crystal, symmetry, system, lab value, functional, remark, computed band gap [eV]
Cl, Cmce, +1.5% uniaxial strain along [100], -, MGGAC, doubtful: the cell may not be fully relaxed, 3.63
orthorhombic Mo3Ru3AgAl, "Pmm2, #25", -, -, HSE06, -, 0.00
orthorhombic LaLuS3, "Pnma, #62", -, -, sX-LDA, -, 2.95
trigonal Al3P2As, "P3m1, #156", 1 GPa, -, PBEsol, -, 1.19
orthorhombic RuAs4, "C2221, #20", -, -, HSE12s+SOC, -, 1.15
B5N4As, Imm2, -, -, TPSS, -, 0.00
triclinic C16H4Br4N4, "P-1, #2", biaxially strained by +2.4% in the (100) plane, -, HSEsol, -, 2.31
hexagonal cuprous chromite (CuCrO2), "P63/mmc, #194", "(0001) in-plane biaxial strain of +1.5%, no out-of-plane cell relaxation", unstrained CuCrO2 (R-3m): band gap = 3.2 eV, PBEsol, -, 0.96
Mo3Co3Al2, R32, -, -, PBEsol+DMFT, -, 0.00
tetragonal K2CdSiTe4, "I-42m, #121", "I-42m configuration, 100% heteroatomic pairs", -, HSE06, -, 1.91
orthorhombic ordered Mg0.5Zn0.5Se, "Pmm2, #25", -, -, CAM-B3LYP, -, 5.52
orthorhombic cadmium orthogermanate (Cd2GeO4), "Pbam, #55", constrained to the Cd2SnO4 lattice, unstrained Cd2GeO4 (amorphous): optical gap = 3.4 eV, MN12-SX, -, 1.62
monoclinic C28H32ZnO9, "C2, #5", constrained to the C28H32CdO9 lattice, -, GW (G0W0@r2SCAN), -, 5.09
rhombohedral Sc3Ag3VSe8, "R-3m, #166", -, -, PBEsol, -, 0.00
trigonal HgCd3Se3Te, "P3m1, #156", constrained to the HgZn3Se3Te lattice, -, LDA, -, 0.00
tetragonal LuInSn2, "P4/nmm, #129", +3% [110]/[001] shear strain, -, r2SCAN, -, 0.00